Computed values

## the gas-phase reaction Zn(Me-amd)2 → Zn(Me-amd) + Me-amd, Me-amd: N,N'-dimethylacetamidinato
ωB97M(2)//PBE0-D3(BJ) results
remark: not checked against measurements
bond dissociation enthalpy at 298 K: 366.5 kJ/mol

## aqueous conversion of [Y(HO2)3(H2O)3] (roughly capped square antiprismatic, singlet, ligand bound by 3 O and 3 OH, protonated at coordinated O ×3) to [Y(HO2)3(H2O)2] (dodecahedral, singlet, ligand bound by 3 O and 3 OH, protonated at coordinated O ×3), balanced by liquid water; ligand, in any protonation state: peroxide
PBE0-D3(BJ)/SMD//B3LYP-D4 with no outer waters results
remark: not checked against measurements
standard Gibbs energy change at 25 °C: 2.2 kJ/mol

## interstitial N at the coincidence interface of NiAl(110) with Si-terminated 3C-SiC(111), one solute atom per 1.16 nm², matched at 10:14 surface cells, rotated by 10.9°, SiC strained by 1.4% and -0.6%
PBEsol results
remark: the same calculation in r2SCAN missed its lab check; an idealized interface, with no sites tried inside the SiC
Rice-Wang change in the work of separation per solute atom (negative if embrittling) (solute on the NiAl fracture surface): 0.87 eV

## heavily doped InGaZnO₄ (R3m) in which 1.4×10²¹ hydrogen atoms per cm³ replace 2.78% of the oxygen atoms, crystal with Ga and Zn in separate layers, periodic array of neutral dopants, site beside 1 Ga and 3 Zn, at the undoped r2SCAN lattice, site symmetry m, no spin-orbit coupling
LAK on r2SCAN geometries results
remark: the same calculation in HSE06 missed its lab check
computed change in the band gap on doping (between the host-like band edges): 0.303 eV